Ti4S5 (I4/m)
functional: DFT-PBEsol
calculated band gap: 0.00 eV

BrCdLaO2 (I4mm, no. 107)
functional: hybrid DFT (HSE06)
calculated band gap: 2.58 eV

K2HgSiSe4 (I-42m)
functional: hybrid DFT (HSE06)
calculated band gap: 2.75 eV

wurtzite CdSe (P63mc), -1% biaxial strain in the (10-10) plane
functional: hybrid DFT (HSE06)
calculated band gap: 1.57 eV
lab value: unstrained CdSe (α, P63mc): band gap 1.74 eV (298 K)

Ag2CaIn (Fm-3m, no. 225), at 3 GPa
functional: DFT-PBEsol
calculated band gap: 0.00 eV

N3Ti2Y (P-3m1, no. 164), on the lattice of YZr2N3
functional: HSE03+SOC
calculated band gap: 0.00 eV

ordered ZrS1.5Se0.5 (P3m1, no. 156), on the lattice of Mo2S3Se
functional: HSE06+D3(BJ)
calculated band gap: 0.00 eV

RbScTe2 (R3m, no. 160)
functional: mBJ
calculated band gap: 1.49 eV